With r2SCAN meta-GGA, we obtain for corundum-type vanadium trioxide in R-3c a formation energy of -2.65 eV atom⁻¹. In the lab, it shows a formation enthalpy of -1230 kJ/mol (298 K). With r2SCAN meta-GGA, we obtain for tantalum(V) oxide in Cmc2_1 (nonmagnetic calculation) a formation energy of -3.04 eV atom⁻¹. Experimentally, Ta2O5 (phase not stated) has a formation enthalpy of -2048 kJ/mol (298 K). Calculations on IrTaO4 in P-42_1m with r2SCAN meta-GGA yield a formation energy of -2.08 eV atom⁻¹. Calculations on MgZn4S5 in P3m1 with r2SCAN meta-GGA yield a formation energy of -1.08 eV atom⁻¹. With r²SCAN+rVV10, we obtain for In2GeI8 in C2/m a formation energy of -0.50 eV atom⁻¹. With r²SCAN+rVV10, we obtain for Na2ZrSe2 in P-3m1 a formation energy of -1.20 eV atom⁻¹. With r²SCAN+rVV10, we obtain for GaAl2Se3 in P-31m a formation energy of -0.76 eV atom⁻¹. With r²SCAN+rVV10, we obtain for CdIn2ZrS6 in I4_1/amd a formation energy of -1.05 eV atom⁻¹.